Calculations on an In atom (bonded to 5 O; to 6 O without the defect; 2.59 Å from the defect) at an O vacancy holding one H (charge +1; as H on metal; the missing O was bonded to 2 In, 1 Ga and 1 Zn; nearest metals Ga at 1.8 Å, In at 2.2 Å, In at 2.6 Å, Zn at 3.6 Å and Zn at 3.7 Å) in reduced-density amorphous InGaZnO₄ (ρ = 5.53 g cm⁻³) with HSE06 on r2SCAN geometries (remark: such values missed their lab check, which had only other elements; a learned potential made the glass; includes a lasting rearrangement of the glass) yield a QCC C_Q for In-115 of -221 MHz.
Calculations on an In atom (bonded to 4 O; 2.94 Å from the defect) at interstitial H (charge +1; as a hydroxyl; nearest metals In at 2.5 Å, In at 2.7 Å, Zn at 2.7 Å, In at 2.9 Å and In at 3.1 Å) in amorphous In-Ga-Zn-O (In:Ga:Zn = 10:1:1) with HSE06 on r2SCAN geometries (remark: such values missed their lab check, which had only other elements; a learned potential made the glass) yield a QCC C_Q for In-115 of -75 MHz.
With r2SCAN, we obtain for an In atom (bonded to 5 O at 2.11 to 2.38 Å) in amorphous In-Ga-Zn-O (In:Ga:Zn = 2:1:2) (quenched, defect-free, sample ID 4) (remark: such values missed their lab check, which had only other elements; a learned potential made the glass) a QCC C_Q for In-115 of -210 MHz and an EFG asymmetry parameter η of 0.72.
Calculations on an In atom (bonded to 5 O; 2.71 Å from the defect) at an O vacancy (charge +2; the missing O was bonded to 4 In; nearest metals In at 2.2 Å, In at 2.4 Å, In at 2.4 Å, In at 2.7 Å and In at 4.0 Å) in amorphous In₂O₃ (a-In₂O₃) with LAK on r2SCAN geometries (remark: such values missed their lab check, which had only other elements; a learned potential made the glass) yield a QCC C_Q for In-115 of -200 MHz.
With r2SCAN with semicore states, we obtain for an In atom (bonded to 5 O at 2.05 to 2.26 Å) (the higher in coupling of 2 such) in amorphous In-Ga-Zn-O (In:Ga:Zn = 2:1:1) (quenched, defect-free, sample ID 3) (remark: such values missed their lab check, which had only other elements; a learned potential made the glass) a QCC C_Q for In-115 of 202 MHz.
Calculations on an In atom (bonded to 6 O; to 5 O without the defect; 2.96 Å from the defect) at interstitial H (charge -1; as a hydroxyl; nearest metals In at 2.6 Å, In at 2.7 Å, In at 3.0 Å, In at 3.0 Å and In at 3.1 Å) in amorphous In-Ga-Zn oxide (In:Ga:Zn = 3:1:2) with LAK on r2SCAN geometries (remark: such values missed their lab check, which had only other elements; a learned potential made the glass; the structure isn't a minimum in HSE06; it may ionize in a larger cell; metals trap two of the electrons, and in HSE06 such forms are almost never as stable as charge +1; includes a lasting rearrangement of the glass) yield a QCC C_Q for In-115 of 116 MHz.
With LAK on r2SCAN geometries, we obtain for an In atom (with a share of the trapped electrons; neighbours O at 2.06, 2.16, 2.27 and 2.47 Å; nearest metal In at 2.80 Å; 3.88 Å from the defect) at interstitial H (charge -1; as a hydroxyl; nearest metals In at 2.7 Å, In at 2.7 Å, In at 2.7 Å, In at 2.8 Å and In at 2.9 Å) in amorphous indium gallium oxide with an atomic In:Ga ratio of 3:1 (remark: such values missed their lab check, which had only other elements; a learned potential made the glass; it may ionize in a larger cell; metals trap two of the electrons, and in HSE06 such forms are almost never as stable as charge +1) a QCC C_Q for In-115 of -375 MHz and an EFG asymmetry parameter η of 0.78.